## 1T-NbSe2, vanadium on the niobium site, 1 out of 9
rVV10 results
remark: doubtful
net spin moment of the cell: 1.986 μB

## Ga2Al3N5 (R3m), Zn(Al) defect (site 1 of 3), 1 out of 21
CAM-B3LYP results
remark: doubtful
net spin moment of the cell: 0.000 μB
largest spin moment on one atom: 0.088 μB

## Cs2Al2As2O9 (P-1), Si(As) defect, 1 out of 4
r2SCAN+rVV10 results
net spin moment of the cell: 1 μB
largest spin moment on one atom: 0.665 μB

## β-TeO3, Li(Te) defect, 1 out of 8
r2SCAN meta-GGA results
net spin moment of the cell: 5 μB
largest spin moment on one atom: 0.682 μB

## MgAl2O4 (Cmcm), Nb substituting for Mg, 1 in 10
SCAN+rVV10 results
net spin moment of the cell: 0.999 μB
largest spin moment on one atom: 0.741 μB

## TlMnAsI6 (P312), neutral I vacancy, 27-atom cell
DFT-LDA results
net spin moment of the cell: 16 μB
largest spin moment on one atom: 4.534 μB

## Ca3Ir2Ge4 (C2/m), Fe(Ir) defect, 1 out of 8
HSE06 hybrid DFT results
remark: doubtful
net spin moment of the cell: 2.381 μB
largest spin moment on one atom: 2.664 μB

## Mg2Rh5NiB2 (P4/mbm), V(Ni)⁰ defect, 40-atom supercell
HISS results
remark: doubtful
net spin moment of the cell: 4.522 μB

## BaLa4FeCu4O13 (P4/m), Cu(La)⁰ defect, 46-atom supercell
DFT (PBEsol) results
remark: doubtful
net spin moment of the cell: 6.819 μB

## Ba2OsHO6 (Cm), neutral O vacancy (site 5 of 5), 30-atom cell
r2SCAN+rVV10 results
remark: not the ground state
net spin moment of the cell: 5 μB
largest spin moment on one atom: 0.833 μB

## stibnite Sb2S3 (Pnma), Ge(Sb) defect (3-fold site), 1 out of 16
r2SCAN+D3(BJ) results
net spin moment of the cell: 1 μB
largest spin moment on one atom: 0.216 μB

## Na2SiTeO6 (R3), Cl(O) defect (4-fold site), 1 out of 24
r2SCAN+rVV10 results
net spin moment of the cell: 1 μB
largest spin moment on one atom: 0.156 μB

## MoOCl4 (I4), vanadium on the molybdenum site, 1 out of 4
rVV10 results
net spin moment of the cell: 1 μB
largest spin moment on one atom: 0.401 μB

## Co5Ge3 (Cmmm), Ge(Co)⁰ defect (next to 7 Co and 6 Ge), 32-atom supercell
r2SCAN meta-GGA results
remark: doubtful
net spin moment of the cell: 6.812 μB

## Cd5ZnSe2Te4 (P3m1), Sb(Te) defect (site 2 of 4), 1 out of 16
TASK results
remark: doubtful: the moment doesn't fit the electron count, so bands are partly filled on this k-mesh
net spin moment of the cell: 0.849 μB
largest spin moment on one atom: 0.195 μB

## Ag2Cr2O7 (C2/m), Pb(Ag) defect, 1 out of 6
r2SCAN+rVV10 results
net spin moment of the cell: 1 μB
largest spin moment on one atom: 0.269 μB

## Al5P2Sb3 (I-4m2), O(P) defect, 1 out of 10
AM05 results
net spin moment of the cell: 0.942 μB
largest spin moment on one atom: 0.344 μB

## CsFeS2O8 (P-3), V(S)⁰ defect, 36-atom supercell
r2SCAN meta-GGA results
remark: not the ground state; doubtful: two programs disagree under PBEsol
net spin moment of the cell: 15 μB

## Sr3CaF8 (I4/mmm), Bi(Ca) defect, 1 out of 4
HSE06 hybrid DFT results
net spin moment of the cell: 1 μB
largest spin moment on one atom: 0.345 μB

## Hf2VPd9 (P4/mmm), neutral vanadium on the palladium site (site 1 of 4), 24-atom supercell
r2SCAN meta-GGA results
remark: doubtful
net spin moment of the cell: 7.834 μB

## β-Li3TaO4 (C2/c), Re(Ta) defect, 1 out of 4
DFT-LDA results
net spin moment of the cell: 2 μB
largest spin moment on one atom: 1.275 μB

## Ta2VO6 (P42/mnm), Te substituting for Ta, 12.5% Te
SCAN+rVV10 results
remark: not the ground state
net spin moment of the cell: 11 μB
largest spin moment on one atom: 2.360 μB

## Y2ScAlO6 (C2/m), Cl(O) defect (3-fold site), 1 out of 36
r2SCAN meta-GGA results
net spin moment of the cell: 1 μB
largest spin moment on one atom: 0.099 μB

## InCoTiS3 (P2_1/m), In(Co)⁰ defect, 36-atom supercell
HSE06 hybrid DFT results
net spin moment of the cell: 8 μB
largest spin moment on one atom: 2.058 μB

## SnGe10Si (P3m1), V(Ge)⁰ defect (site 9 of 10), 48-atom supercell
r2SCAN+rVV10 results
remark: doubtful
net spin moment of the cell: 0.220 μB
largest spin moment on one atom: 0.049 μB

## Hg5ZnTe6 (P3m1), V(Hg)⁰ defect (site 5 of 5), 48-atom supercell
DFT (PBEsol) results
remark: doubtful
net spin moment of the cell: 0.473 μB
largest spin moment on one atom: 0.034 μB

## NaCNS (Pnma), P(S) defect, 1 out of 8
DFT-LDA results
net spin moment of the cell: 1 μB
largest spin moment on one atom: 0.629 μB

## β-CuB4O7, Al(B) defect (site 2 of 2), 1 out of 16
DFT (PBEsol) results
net spin moment of the cell: 4 μB
largest spin moment on one atom: 0.665 μB

## VPO4F (C2/c), neutral V vacancy, 28-atom cell
r2SCAN meta-GGA results
net spin moment of the cell: 1 μB
largest spin moment on one atom: 0.274 μB

## TlCuMnSe2 (I-4m2), Bi(Mn) defect, 1 out of 5
r2SCAN meta-GGA results
remark: not the ground state
net spin moment of the cell: 19 μB
largest spin moment on one atom: 4.299 μB

## HfGaF5 (C2/c), Nb(Hf) defect, 1 out of 4
DFT (PBEsol) results
net spin moment of the cell: 1 μB

## ferroelectric orthorhombic ZrO2, Ca(Zr) defect, 1 out of 8
DFT (PBEsol) results
net spin moment of the cell: 2 μB
largest spin moment on one atom: 0.368 μB